formula  system  functional  remark  result
amorphous form of InGaZnO$_{4}$  O atom (bonded to 1 In, 1 Ga and 1 Zn; 3.34 Å from the defect) at an O vacancy holding two H (charge 0; as two H on metals; the missing O was bonded to 3 In and 1 Zn; nearest metals Zn at 1.9 Å, In at 2.2 Å, In at 2.2 Å, In at 2.3 Å and Zn at 3.0 Å)  r2SCAN  such values missed their lab check; a learned potential made the glass  ¹⁷O quadrupole coupling C_Q (eQV_zz/h) 4.85 MHz; electric field gradient asymmetry parameter 0.73
amorphous In-Ga-Zn oxide (In:Ga:Zn = 4:2:3)  O atom (bonded to 1 In, 1 Ga and 2 Zn at 1.85 to 2.24 Å), defect-free, quenched sample 5  r2SCAN  such values missed their lab check; a learned potential made the glass  ¹⁷O quadrupole coupling C_Q (eQV_zz/h) -2.40 MHz; electric field gradient asymmetry parameter 0.52
amorphous In-Ga-Zn oxide (In:Ga:Zn = 1:3:6)  O atom (bonded to 2 Ga and 2 Zn at 1.85 to 2.28 Å), defect-free, quenched sample 1  r2SCAN  such values missed their lab check; a learned potential made the glass  ¹⁷O quadrupole coupling C_Q (eQV_zz/h) 4.01 MHz; electric field gradient asymmetry parameter 0.66
non-crystalline In–Ga–Zn oxide with [In]:[Ga]:[Zn] = 3:1:2  O atom (bonded to 2 In and 1 Zn; 3.18 Å from the defect) at interstitial H (charge -1; as H on metal; nearest metals Zn at 1.7 Å, Zn at 1.7 Å, In at 3.0 Å, In at 3.2 Å and Ga at 3.3 Å)  HSE06 on r2SCAN geometries  such values missed their lab check; a learned potential made the glass; the structure isn't a minimum in HSE06; usually not the lowest form at this charge; includes a lasting rearrangement of the glass  ¹⁷O quadrupole coupling C_Q (eQV_zz/h) 4.29 MHz